Within DFT (PBEsol), a (110) slab of TiMnFeAl [F-43m] (film 6.2 angstroms in thickness) (remark: doubtful) is found to have an average nearest-neighbor distance of 2.452 Å, a height difference between the highest and lowest nuclei in the film of 4.303 Å and a smallest interatomic separation of 2.385 Å. Within DFT-LDA, LaCoIrGe2 [I-4m2] is found to have a DOS near E_F (about ±0.2 eV) of 0.617 states/eV per atom. A (001) thin film of CrPd4 (t ≈ 8 Å, outermost Cr atoms replaced with Ta) was studied in DFT (PBEsol), where its electron work function equals 4.9 eV. ordered W0.25Mo0.75C [Pmn21] was studied in PBEsol+DMFT, where its theoretical electronic band gap equals 0.0 eV. A neutral Ge vacancy (site 1 of 7) in Sn3Si5CGe7 [Cm] (48 atoms/cell) was studied in HSE06 hybrid DFT, where its DOS near E_F (about ±0.4 eV) equals 0.124 states/eV per atom. A (100) slab of BaSr8Ca4 [I4/m] (film 14.8 angstroms in thickness) was studied in optB88-vdW, where its electron work function equals 2.6 eV. Se replacing Te (site 1 of 3) in Hf2TiTe6 [P-3m1] (1/24 substitution) was studied in HSE06+D3(BJ), where its DOS near E_F (about ±0.4 eV) equals 0.223 states/eV per atom. Zn replacing Pd (next to 4 Ag and 8 Pd) in Pd3Ag [Cmmm] (1/27 substitution) was studied in DFT (PBEsol), where its substitution energy E_sub equals -1.2 eV. Within DFT (PBEsol), a (0001) thin film of Cu3Si (tricopper silicide) (around 8 Å in thickness) is found to have a DOS near E_F (about ±0.2 eV) of 0.277 states/eV per atom. A (001) slab of KAlS2 [C2/c] (film 10.1 angstroms in thickness) was studied in HSE06 hybrid DFT, where its theoretical electronic band gap equals 4.2 eV. Within rev-vdW-DF2, Sc7BiO4S8 [I4mm] is found to have a ΔH_f of -2.3 eV atom⁻¹. Within DFT (PBEsol), Pb replacing Sn (site 1 of 2) in Pd12AgSn3 [P4/mmm] (1/6 substitution) is found to have a substitution energy E_sub of 1.0 eV. A (010) slab of Ga5NPAs3 [Cm] (film 5.7 angstroms in thickness) was studied in WC, where its electron affinity χ equals 4.6 eV. Ag9Zn2Ga [P4/mmm] was studied in r2SCAN meta-GGA (remark: doubtful: the k-mesh, or the interpolation on it, may be too coarse), where its a-axis length equals 4.036 Å and its c equals 12.25 Å. Within r2SCAN+rVV10, a (100) slab of SrRuSi2 [P21/m] (film 9.0 angstroms in thickness) is found to have a γ_surf of 1.3 J/m2. A (110) slab of Nb2WCrC2 [P4mm] (film 8.9 angstroms in thickness) was studied in DFT (PBEsol), where its electron work function equals 4.5 eV. Within HSE06 hybrid DFT, the (100) surface of SrMg2Zn2 [I4/mmm] (11.0 Å film) is found to have an electron work function of 3.3 eV. Within HSE06 hybrid DFT, Ru2ZnAl3 [P4/mmm] is found to have a DOS near E_F (about ±0.2 eV) of 0.196 states/eV per atom. A neutral Ge vacancy in SrRuGe3 [P63/mmc] (30 atoms/cell) was studied in DFT (PBEsol) (remark: doubtful: the average over energy may be far from the value at the Fermi level itself, and can even change the other way), where its DOS near E_F (about ±0.4 eV) equals 0.401 states/eV per atom. Within optB86b-vdW, a neutral C vacancy in RbLaSiC4N8 [I-4] (30 atoms/cell) is found to have a theoretical energy gap between occupied and unoccupied states of 0.916 eV. Within HSE06 hybrid DFT, a (110) thin film of NbWMo (~8 Å slab cut parallel to {10-10} of the hexagonal parent structure, with Al occupying the outermost W sites) is found to have a DOS near E_F (about ±0.2 eV) of 0.633 states/eV per atom. Within DFT (PBEsol), a (001) slab of Nb6Mo5Mn [Immm] (film 6.7 angstroms in thickness) is found to have a γ_surf of 3.0 J/m2. Hf3S5Te [R3] was studied in rev-vdW-DF2, where its ΔH_f equals -1.6 eV atom⁻¹. Neutral antisite Al on the Ag sublattice in BaAgAlGe2 [I-4m2] (25 atoms/cell) was studied in SCAN, where its DOS near E_F (about ±0.4 eV) equals 0.366 states/eV per atom.